{"compound": "BC2ClF12OS", "space_group": "P1", "system": "gap: G0W0", "method": "G₀W₀@r2SCAN", "minimum vertical gap from one-shot GW before the excitonic correction [eV]": 9.15}
{"compound": "In2O6Sr3", "space_group": "I4/mmm", "system": "gap: G0W0", "method": "G₀W₀@r2SCAN", "minimum vertical gap from one-shot GW before the excitonic correction [eV]": 3.65}
{"compound": "NH4Al6(C3H6ON5)F20·H2O", "space_group": "P1", "system": "gap: G0W0", "method": "G₀W₀@r2SCAN", "minimum vertical gap from one-shot GW before the excitonic correction [eV]": 7.72}
{"compound": "LiSbO2", "space_group": "P21/c", "system": "gap: G0W0", "method": "G₀W₀@r2SCAN", "minimum vertical gap from one-shot GW before the excitonic correction [eV]": 4.72}